formula  space group  system  theory  remark  result
a-InZnO (In:Zn = 1:3)  -  O atom (bonded to 1 In and 3 Zn; 3.63 Å from the defect) at an O vacancy (charge 0; the missing O was bonded to 2 In and 1 Zn; nearest metals Zn at 1.2 Å, In at 1.9 Å, In at 2.1 Å, Zn at 3.2 Å and Zn at 3.4 Å)  r²SCAN  such values missed their lab check; a learned potential made the glass  oxygen-17 quadrupolar coupling C_Q -3.12 MHz; electric field gradient asymmetry parameter 0.59
hexagonal La2O3  P-3m1  interstitial Ta  DD-RSH-CAM  a lower state may be missing; this method missed its lab check  minimum stable charge state -1 e
lone Cu adatom at a square-microfaceted A step on Au(111)  -  -  transition-state theory on r²SCAN+rVV10  this method missed its lab check on barriers  terrace site-to-site jump frequency per path at 25 °C 4.1e+10 s⁻¹; terrace site-to-site jump frequency per path at 100 °C 9.3e+10 s⁻¹
near-interface As dangling bond in Al2O3/In0.5Ga0.5As(110) with two As-Ga back bonds and one As-In back bond  -  1.0 Å into the In0.5Ga0.5As from interface 1, the upper (110) face of In0.5Ga0.5As against Al2O3, total charge 0, reaction: among the atoms of As• + HCl, a step that breaks As-Ga, Al-O, Al-O, Al-O, Al-Cl and O-H and forms As-Cl, Ga-O, Al-O, Al-H, O-Al, Al-O and Al-H  r²SCAN  one path at one site in one model; a more direct path may be much lower; may include a change elsewhere in the stack; the reactants have a lower arrangement; only H's modes are counted, with one too many at the saddle; not checked against measurements  zero-point energy contribution to the forward reaction barrier for hydrogen (¹H) -0.169 eV; ZPE correction to the forward barrier (D) -0.119 eV; ΔE_ZPE,rev (H) -0.112 eV; ZPVE correction to the reverse reaction barrier with D -0.080 eV; ΔZPE of reaction for H -0.056 eV; reaction ZPE change, products minus reactants, with D -0.040 eV
pre-reactive complex in the gas-phase reaction of MoO2Br2 with Si(NH2)3 to give MoOBr2 and Si(O)(NH2)3  -  doublet; second reactant: a molecular model of a K centre, which is a threefold Si with an unpaired electron; surface modeled: silicon nitride  ωB97X-D3(BJ)  -  entropy with respect to the infinitely separated reactants (298 K, 1 bar) -167.8 J/(mol K); O···H separation in the additional bonding contact between the reactants 1.68 angstrom; O-H Mayer bond order (extra bond between the reactants) 0.12; net charge of the first reactant fragment from Hirshfeld population analysis -0.66 e; fragment spin population of reactant 1 1.00
zincblende Si0.5Ge0.5  -  Co_Si, an ordered alloy, charge 0, spin 1/2, about C3v symmetry, nucleus: Si with 4 Ge at 2.39 to 2.40 Å, 7.84 Å from the atom with the most spin, mean of 3 alike  HSE  may be spin-contaminated; the isotropic part lacks core polarization  Si-29 contact hyperfine constant -3.80 MHz; b(²⁹Si) (A∥ = a + 2b) -0.28 MHz
gaseous GeCl2(PH3)  -  name: dichloro(phosphine)germanium  G0W0@ωB97X-D3(BJ)//ωB97X-D3(BJ)  not checked against measurements  ionization energy of occupied level 9, counted from the highest, degenerate levels grouped 22.4 eV; ionization energy of occupied level 10, counted from the highest, degenerate levels grouped 23.9 eV; ionization energy of occupied level 11, counted from the highest, degenerate levels grouped 24.6 eV
cleavage by OH⁻ of the Si–N bond of Si(SiH3)3–NHSiH3, a silicon-rich silicon nitride cluster, in aqueous medium  -  3 further explicit waters, etchant at 1 mol/L, associative path  ωB97M-V/C-PCM//B3LYP-D4  this method missed its lab check  ΔG of the reactant complex vs. separated reactants (25 °C) 31.9 kJ/mol; ΔG of TS1 for Si-O bond formation at 25 °C with respect to the separate reactants 34.8 kJ/mol; relative Gibbs energy of the intermediate adduct (25 °C, separated reactants taken as zero) 11.7 kJ/mol; Gibbs free energy ΔG at 25 °C of the second transition state, in which the Si–N bond breaks and H is transferred, referenced to infinitely separated reactants 60.7 kJ/mol; Gibbs free energy change from the separated reactants to the product complex at 25 °C -25.0 kJ/mol
GaN (gallium(III) nitride)  -  In_Ga–Li_Ga center, charge -2, Cs symmetry, local vibrational mode: the 3rd highest of 9, mostly of atoms other than the defect's Li  r²SCAN  may lie within the host's longitudinal optical band  vibrational frequency in the harmonic approximation 750 cm-1
amorphous In-Ga oxide (In:Ga = 2:1)  -  O atom (bonded to 2 In and 1 Ga; 2.68 Å from the defect) at an O vacancy holding two H (charge 0; as two H on metals; the missing O was bonded to 4 In; nearest metals In at 2.2 Å, In at 2.2 Å, In at 2.3 Å, In at 2.4 Å and Ga at 3.7 Å)  LAK on r²SCAN geometries  such values missed their lab check; a learned potential made the glass  oxygen-17 quadrupolar coupling C_Q 5.19 MHz
Si2N2O (disilicon dinitride oxide)  -  lattice Si atom given an initial recoil energy, sinoite structure, axes c < b < a, bonded to 3 N and 1 O, 200-atom cell at 0 K, kicked along [0.4 -1 0.14], 32° from pointing at a bonded neighbour, on a line that passes 0.5 Å from the Si atom 3.0 Å ahead  r²SCAN molecular dynamics  -  maximum excursion d_max of the primary knock-on atom (PKA) following a recoil of 42.8 eV 1.94 angstrom; maximum excursion d_max of the primary knock-on atom (PKA) following a recoil of 51.4 eV 2.38 angstrom; maximum excursion d_max of the primary knock-on atom (PKA) following a recoil of 56.3 eV 2.62 angstrom; maximum excursion d_max of the primary knock-on atom (PKA) following a recoil of 61.6 eV 2.86 angstrom
AlCl adlayer on the Al-terminated NiAl(100) surface  -  1.0 nm² cell  optB88-vdW//rev-vdW-DF2  not checked against measurements  ΔE_ads per adsorbate (mean, 8.0 nm^-2, negative = exothermic) -2.11 eV; ΔE_ads per adsorbate (mean, 9.0 nm^-2, negative = exothermic) -2.04 eV; ΔE_ads per adsorbate (mean, 10.0 nm^-2, negative = exothermic) -1.87 eV
ZrN  Fm-3m  in biaxial tension in (110), equal strains in the plane, free along its normal  r²SCAN  past the first instability in r2SCAN  normal stress σ along the in-plane [001] direction at the highest point of the stress-strain curve (σ > 0 in tension) 38.4 GPa; tension-positive in-plane direct stress at right angles to [001] at the highest stress reached 64.7 GPa; shortest interatomic distance d(Zr–N) at the highest stress for pairs that were neighbours before straining 2.51 angstrom; length of the longest original Zr–N bond at the stress maximum 2.89 angstrom
a-InGaZnO (In:Ga:Zn = 2:1:1)  -  O atom (bonded to 3 In and 1 Ga at 2.02 to 2.29 Å), defect-free, quenched sample 8  HSE06 on r²SCAN geometries  such values missed their lab check; a learned potential made the glass; the sign means little, as η is near 1  oxygen-17 quadrupolar coupling C_Q 2.15 MHz
a-InZnO (In:Zn = 1:5)  -  O atom (bonded to 4 Zn; 3.73 Å from the defect) at interstitial H (charge -1; as H on metal; nearest metals Zn at 1.6 Å, Zn at 1.6 Å, Zn at 2.6 Å, Zn at 2.7 Å and Zn at 2.9 Å)  LAK on r²SCAN geometries  such values missed their lab check; a learned potential made the glass; the structure isn't a minimum in HSE06; usually not the lowest form at this charge; includes a lasting rearrangement of the glass  oxygen-17 quadrupolar coupling C_Q 2.35 MHz
V_O in a-In-Zn-O (In:Zn = 1:2)  -  mean over 9 sites with 1 In + 3 Zn around the O site, Fermi level at the conduction band minimum, against ½O2  HSE  a learned potential made the glass; not checked against measurements  E_f (q = +2) 2.54 eV
monoclinic gallia  -  V_Ga–H_i center, on the Ga site with 4 O neighbours at a mean 1.84 Å, net spin 2 μB at charge 0 and 1 μB at charge -1, in a metastable form at charge 0  HSE06 + one-dimensional multiphonon theory  one charge is never the lowest (negative U); the spin is unsure; the carrier changes its orbital on the way; from an extrapolated curve; other routes probably dominate; such values missed their lab check badly, and real capture can be far faster  direct multiphonon electron capture cross-section at 300 K, charge state 0 7.9e-23 cm²; direct multiphonon electron capture cross-section at 150 K, charge state 0 8.9e-24 cm²; direct multiphonon electron capture cross-section at 450 K, charge state 0 5.4e-22 cm²; direct multiphonon rate coefficient for electron capture at T = 300 K into the defect with initial charge q = 0 1.8e-15 cm³/s; thermal activation energy of σ_n near 300 K, electron capture at q = 0 0.11 eV
Ge (germanium)  -  Cd_Ge, at the measured lattice, charge 0, spin 1, about C3v symmetry, nucleus: Ge with 3 Ge at 2.43 Å and 1 Cd at 2.51 Å, 4.17 Å from the atom with the most spin  PBEsol on HSE06 geometries  probably depends on the cell's size; sensitive to the k-mesh  site spin magnetisation (Voronoi-cell integration) 0.012 electrons
a-InZnO (In:Zn = 1:1)  -  In atom (bonded to 4 O; 3.60 Å from the defect) at interstitial H (charge -1; as a hydroxyl; nearest metals Zn at 2.6 Å, Zn at 2.6 Å, In at 2.7 Å, In at 2.7 Å and Zn at 3.0 Å)  r²SCAN  such values missed their lab check, which had only other elements; a learned potential made the glass; it may ionize in a larger cell; metals trap two of the electrons, and in HSE06 such forms are almost never as stable as charge +1; includes a lasting rearrangement of the glass  ¹¹⁵In quadrupole coupling C_Q (eQV_zz/h) 325 MHz; electric field gradient asymmetry parameter 0.15
the gas-phase ligand exchange InF3 + SiCl(CH3)3 → InClF2 + SiF(CH3)3  -  -  transition-state theory with Eckart tunneling on ωB97M-V//ωB97X-D3(BJ)  not checked against measurements; overstated, as the saddle lies below the reactants  log10 of the reaction efficiency k/k_coll at 100 °C in the high-pressure limit -0.1; log10 of the reaction efficiency k/k_coll at 200 °C in the high-pressure limit -0.6; log10 of the reaction efficiency k/k_coll at 300 °C in the high-pressure limit -1.3; log10 of the reaction efficiency k/k_coll at 400 °C in the high-pressure limit -1.9
the aqueous cleavage of the Si-O bond of Si(CH=CH2)(CH3)2-OSiH3 (a cluster model of a silylated oxide or low-k film) by HF with H3O⁺  -  3 further explicit waters, etchant at 1 mol/L, its parts already together, direct path with no adduct  B3LYP-D4/C-PCM  this method missed its lab check  free energy difference at 25 °C between the two points that fix the ωB97M-V barrier (upper minus lower) 90.8 kJ/mol
gaseous RuH(PF3)  -  name: hydrido(trifluorophosphine)ruthenium  binary-encounter-Bethe (BEB) theory on Hartree-Fock orbitals with an ωB97M-V threshold  not checked against measurements  10 eV total electron ionisation (EI) cross-section 0.144 Å²; 12 eV total electron ionisation (EI) cross-section 0.715 Å²; 15 eV total electron ionisation (EI) cross-section 1.92 Å²
As monovacancy near the interface of Al2O3-capped, In-terminated InAs(001)  -  2.0 Å into the InAs from interface 1, the upper cation-terminated (001) face of InAs against Al2O3, at a site bonded to 4 In  r²SCAN  one site in one model; shallow levels aren't counted; a nearby site is lower; a lower state of another sort isn't counted; includes a wider rearrangement of the stack; the defect moves or rebonds away from this site  charge state with the lowest formation energy at every Fermi level in the InAs gap 1 e
hexagonal Ti2AlN  #194  interstitial Nb (Nb_i) diffusion  r²SCAN  -  magnetic moment of Nb at the transition state 0 μ_B; relaxation volume at the saddle point 15.9 Å³; minimum Nb-Al distance at the transition state 2.49 angstrom; minimum Nb-Ti distance at the transition state 2.50 angstrom
the gas-phase dissociative ionization e⁻ + CoCp(PH3) → Co(PH3)⁺ + Cp + 2 e⁻  -  -  CCSD(T)//ωB97X-D3(BJ)  not checked against measurements; a large triples correction  minimum energy thermochemically required for the reaction at 0 K 10.25 eV
thermal ALD of MoSi2 on Mo/Si-terminated tetragonal MoSi2(110) from Mo(PF3)6, then SiCl4, then H2  -  doses: 10 Pa for 2 s then 100 Pa for 10 s then 100 Pa for 10 s, with 5 s purges  a mean-field microkinetic model on r²SCAN+rVV10//rev-vdW-DF2 (worse than guessing on published processes)  this model missed its lab check; some by-products' volatility is assumed; no growth of MoSi2; that may be false, as this functional puts deposition too far uphill  net Mo atom uptake per ALD cycle at 100 °C 0.00 atoms/nm²; net Si atom uptake per ALD cycle at 100 °C 0.00 atoms/nm²; net Mo atom uptake per ALD cycle at 200 °C 0.00 atoms/nm²; net Si atom uptake per ALD cycle at 200 °C 0.00 atoms/nm²; net Mo atom uptake per ALD cycle at 300 °C 0.00 atoms/nm²; net Si atom uptake per ALD cycle at 300 °C 0.00 atoms/nm²
a-GaZnO (Ga:Zn = 5:1)  -  O atom (bonded to 3 Ga at 1.81 to 1.94 Å), defect-free, quenched sample 5  r²SCAN  such values missed their lab check; a learned potential made the glass  oxygen-17 quadrupolar coupling C_Q 5.01 MHz; electric field gradient asymmetry parameter 0.29
2H-WS2  P63/mmc  C on S's site next to C on S's site, 2H polytype, at the measured lattice, charge -1, D3h symmetry, local vibrational mode: the 3rd highest of 5, shared by the defect's C and C  HSE  -  vibrational frequency in the harmonic approximation 707 cm-1
As dangling bond (backed by two Ga) with Se in place of the As near the interface of Al2O3 on As-terminated GaAs(001)  -  0.7 Å into the GaAs from interface 1, the upper As-terminated (001) face of GaAs against Al2O3  HISS  one site in one model; shallow levels aren't counted; the carrier is trapped on other atoms nearby  energetically favoured charge state with E_F at the top of the GaAs valence band 2 e; thermodynamically stable charge state at E_F = E_CBM in GaAs 0.00 e
HfSiO4  I41/amd  N on O's site, net spin 0 μB at charge +5 and 1 μB at charge +4, in a metastable form at charge +4  HSE  it has rearranged away from the named sites; the same atoms are lower as another defect; an unsure charge correction  ΔQ (+5/+4) 10.03 amu^½ Å; largest shift in atomic position between the relaxed +5 and +4 charge states 1.30 angstrom
Y+Mo co-substituted ZrO2 with the tetragonal P42/nmc structure (cation-site fractions: 6.25% Y, 3.12% Mo)  -  stress-free, one quasi-random Zr29Y2MoO64 cell  r²SCAN  not checked against measurements  ⟨ε_∞⟩ 5.06
clean Pt(111)  -  C atom (bonded to 3 H and C; C-C 1.51 Å) of intact adsorbed acetylacetone (enol), coverage 0.94 per nm²  r²SCAN on r²SCAN+rVV10 geometries  -  ground-state Bader charge of C 0.02 e; Bader charge on core-ionised C, counting the hole's positive charge -1.10 e; Bader electron gain ΔN of the adsorbate in response to core ionization (overestimates the transferred charge) 0.59